Simulation summary

| compound | symmetry | system | theory | remark | result |
|---|---|---|---|---|---|
| Ag3 Ga2 Sc2 | Cmmm | (100) surface, 10.3-Å-thick slab | HISS | doubtful: the differences between the cells may be largely numerical noise or rounding | workfunction 3.8 eV |
| Al2 Ga1 N2 P1 | P1 | substitutional Sc impurity at the Al site (Sc_Al) (site 3 of 4), 1 of 8 replaced | PBE0 | - | calculated largest energy gap near the Fermi level 1.806 eV; calculated ε(lowest unoccupied) − ε(highest occupied) 1.806 eV |
| Au4Al | I4/m | neutral Al-on-Au antisite, 25-atom cell | PBEsol | - | average outward displacement of the defect's nearest neighbors -0.039 angstrom; maximum change in position of a host atom 0.182 angstrom |
| Ba3Cu4Sb4 | C2/m | - | PET-MAD-S 1.6 (machine-learned potential) | - | lowest optical phonon frequency at Γ (imaginary shown as negative) 12.33 1/cm |